Computed values

Compound & Space group & Method & Remark & Result \\
\hline
AgSSeY & R3m & r2SCAN & - & lowest zone-centre optic mode frequency (negative when imaginary) 42.59 1/cm \\
BrFI2 & C2/m & r2SCAN+D3(BJ) & - & volume 33.9 Å^3/atom \\
BrCl2Cs4H & P2/m & r2SCAN+D4 & doubtful & electron effective mass 0.68 m_0 \\
Hg5Pb3S6Se2 & P3m1 & r2SCAN & doubtful: the gap is so narrow that the bands may be crossed or inverted & calculated minimum direct energy gap 0.130 eV \\
Cu3Ni & R-3m & PET-OMat-S (machine-learned potential) & without LO-TO splitting & highest phonon wavenumber at q = 0 (without LO–TO splitting) 267 1/cm \\
Ti4RuPtSi4 & C2/m & vdW-DF-cx & - & volume 14.8 Å^3/atom \\
Cd2Se5Sn4Te & P3m1 & MACE-MPA-0 (machine-learned potential) & - & Voigt–Reuss–Hill shear modulus 15.98 GPa; Hill-averaged Young's modulus 42.96 GPa; C11 66.76 GPa; C12 36.44 GPa; C13 36.34 GPa; C33 60.98 GPa \\
GeSSeSn & Cm & LDA & - & θD^el 239.1 K \\